Simulation summary

initially bare AlN(10-10), after adsorbing 4.3 H per nm², removal of one surface atom as NH3(g), 0.93 nm² cell by RPBE//r²SCAN+rVV10 (remark: not checked against measurements; an upper bound) → removal energy (at the easiest site found, with any ligands taken from the surface) 4.86 eV
initially unpassivated InP(110) with hydrogen adsorbed to an areal density of 5.4 atoms/nm², removal of one surface atom as PH3(g), 1.47 nm² slab cell by r²SCAN+rVV10 (remark: not checked against measurements; an upper bound) → removal energy (at the easiest site found, with any ligands taken from the surface) 1.59 eV
initially bare cubic TaN(100), after replacing 7.8 N per nm² by O, removal of one surface atom as Ta(g), 0.77 nm² slab cell by rev-vdW-DF2//r²SCAN+rVV10 (remark: not checked against measurements; a rebuilt layer, which a real surface needn't reach; an upper bound; the starting surface has a lower form) → removal energy (at the easiest site found, with any ligands taken from the surface) 12.00 eV
α-SiO₂(0001) (quartz, bare siloxane termination + 4.9 adsorbed HF per nm²), removal of one surface atom as H2O(g), 1.44 nm² slab cell by r²SCAN+rVV10 (remark: not checked against measurements; a rebuilt layer, which a real surface needn't reach; an upper bound) → removal energy (at the easiest site found, with any ligands taken from the surface) 1.37 eV
Si(110) with a full top-site H termination (one H per top Si atom) after adsorbing 2.4 HF per nm², removal of one surface atom as SiF2(g), 1.25 nm² slab cell by RPBE//r²SCAN+rVV10 (remark: not checked against measurements; a rebuilt layer, which a real surface needn't reach; an upper bound) → removal energy (at the easiest site found, with any ligands taken from the surface) 1.27 eV
clean Mo(110) surface after uptake of 4.8 F atoms/nm², removal of one surface atom as Mo(g), 0.84 nm² slab cell by RPBE//r²SCAN+rVV10 (remark: not checked against measurements; an upper bound) → removal energy (at the easiest site found, with any ligands taken from the surface) 5.53 eV
initially bare amorphous InGaZnO4, after adsorbing 7.7 HCl per nm², removal of one surface atom as InCl3(g), 1.16 nm² cell by r²SCAN+rVV10 (remark: not checked against measurements; a rebuilt layer, which a real surface needn't reach; an upper bound; one patch of a glass that a learned potential made) → removal energy (at the easiest site found, with any ligands taken from the surface) 2.95 eV
α-Al₂O₃ (0001), hydroxylated to 15.3 bridging OH per nm², with 2.9 HF adsorbed per nm², removal of one surface atom as H2O(g), 1.37 nm² slab cell by RPBE//r²SCAN+rVV10 (remark: not checked against measurements; a rebuilt layer, which a real surface needn't reach; an upper bound) → removal energy (at the easiest site found, with any ligands taken from the surface) 0.27 eV
Cl-terminated Si₀.₅Ge₀.₅(100)-(2×1) (one Cl per dimer atom) after adsorption of 13.1 O atoms/nm², removal of one surface atom as GeCl(g), 1.23 nm² slab cell by RPBE//r²SCAN+rVV10 (remark: not checked against measurements; a rebuilt layer, which a real surface needn't reach; an upper bound; one random arrangement of the alloy) → removal energy (at the easiest site found, with any ligands taken from the surface) 4.02 eV
clean Al(111) surface after uptake of 14.5 H atoms/nm², removal of one surface atom as AlH3(g), 0.83 nm² slab cell by rev-vdW-DF2//r²SCAN+rVV10 (remark: not checked against measurements; a rebuilt layer, which a real surface needn't reach; an upper bound) → removal energy (at the easiest site found, with any ligands taken from the surface) 1.32 eV
initially unpassivated TiN(100) with hydrogen adsorbed to an areal density of 2.8 atoms/nm², removal of one surface atom as TiH(g), 0.71 nm² slab cell by rev-vdW-DF2//r²SCAN+rVV10 (remark: not checked against measurements; an upper bound) → removal energy (at the easiest site found, with any ligands taken from the surface) 8.32 eV
clean Cu(111) surface after uptake of 18.2 Br atoms/nm², removal of one surface atom as Cu(g), 0.66 nm² slab cell by r²SCAN+rVV10 (remark: not checked against measurements; a rebuilt layer, which a real surface needn't reach; an upper bound) → removal energy (at the easiest site found, with any ligands taken from the surface) 4.54 eV
surface formed by adsorbing HBr on bare rutile TiO₂(110) at an areal density of 5.2 nm⁻², removal of one surface atom as H2O(g), 1.15 nm² slab cell by HSE06//r²SCAN+rVV10 (remark: not checked against measurements; an upper bound; its electronic state is in doubt; sensitive to the slab's thickness) → removal energy (at the easiest site found, with any ligands taken from the surface) 1.42 eV
initially clean Ge(100)-p(2×2) with buckled dimers after adsorption of 3.1 H atoms per nm², removal of one surface atom as GeH(g), 1.28 nm² slab cell by HSE06//r²SCAN+rVV10 (remark: not checked against measurements; an upper bound) → removal energy (at the easiest site found, with any ligands taken from the surface) 5.22 eV
surface-hydroxylated hexagonal La₂O₃(0001) with a rearranged, OH-bearing structure, after adsorption of 6.7 × 10¹⁴ HCl molecules/cm², removal of one surface atom as H2O(g), 1.20 nm² slab cell by RPBE//r²SCAN+rVV10 (remark: not checked against measurements; a rebuilt layer, which a real surface needn't reach; an upper bound) → removal energy (at the easiest site found, with any ligands taken from the surface) 0.34 eV
(1̄11) surface of monoclinic HfO₂, bare at first, after ligand exchange of 5.3 O per nm² at a ratio of 2 Cl per O, removal of one surface atom as HfCl4(g), 1.31 nm² slab cell by RPBE//r²SCAN+rVV10 (remark: not checked against measurements; a rebuilt layer, which a real surface needn't reach; an upper bound) → removal energy (at the easiest site found, with any ligands taken from the surface) -0.33 eV
clean Au(100) surface after uptake of 0.7 Br atoms/nm², removal of one surface atom as AuBr(g), 1.34 nm² slab cell by rev-vdW-DF2//r²SCAN+rVV10 (remark: not checked against measurements; an upper bound) → removal energy (at the easiest site found, with any ligands taken from the surface) 3.47 eV
OH-terminated β-Ga₂O₃(010) (5.8 terminal and 5.8 bridging groups per nm²) with 2.9 HCl adsorbed per nm², removal of one surface atom as GaCl3(g), 1.37 nm² slab cell by RPBE//r²SCAN+rVV10 (remark: not checked against measurements; an upper bound) → removal energy (at the easiest site found, with any ligands taken from the surface) 1.04 eV
hydroxylated wz-ZnO(0001) with a bridging OH density of 5.6 nm⁻², after HF adsorption to 1.8 nm⁻², removal of one surface atom as H2O(g), 1.08 nm² slab cell by HSE06//r²SCAN+rVV10 (remark: not checked against measurements; a rebuilt layer, which a real surface needn't reach; an upper bound; the polar slab has an unscreened field) → removal energy (at the easiest site found, with any ligands taken from the surface) 1.07 eV
4H-SiC(0001), with one OH on each top Si atom, after replacing 12.2 OH per nm² by F, removal of one surface atom as CF4(g), 0.98 nm² cell by r²SCAN+rVV10 (remark: not checked against measurements; a rebuilt layer, which a real surface needn't reach; an upper bound; on the hexagonally stacked one of this polytype's two terraces; the starting surface has a lower form) → removal energy (at the easiest site found, with any ligands taken from the surface) 15.30 eV
β-phase Si₃N₄(0001) with 6.0 NH₂ and 6.0 NH per nm² and 1.3 HCl per nm² adsorbed on it, removal of one surface atom as NH3(g), 1.50 nm² slab cell by HSE06//r²SCAN+rVV10 (remark: not checked against measurements; an upper bound) → removal energy (at the easiest site found, with any ligands taken from the surface) 0.67 eV
bare Ni(100), removal of one surface atom as Ni(g), 0.96 nm² cell by r²SCAN+rVV10 (remark: not checked against measurements; an upper bound) → removal energy (at the easiest site found, with any ligands taken from the surface) 5.40 eV
initially bare RuAl(110), after adsorbing 12.0 Cl per nm², removal of one surface atom as RuCl4(g), 1.00 nm² cell by RPBE//r²SCAN+rVV10 (remark: not checked against measurements; a rebuilt layer, which a real surface needn't reach; an upper bound; r2SCAN+rVV10's magnetism here may be an artefact) → removal energy (at the easiest site found, with any ligands taken from the surface) 3.39 eV